First-principles data

Crystal, Symmetry, Case, Functional, Result
Au2HfIn, #225, -, "the bands' velocities (r2SCAN, with PBEsol's spin-orbit correction)", "unscreened plasma frequency (r2SCAN, spin-orbit corrected where applicable) 5.67 eV"
Ba3SrCa2W2O12, P1, (110) surface, r2SCAN+rVV10, E_surf 1.35 J m-2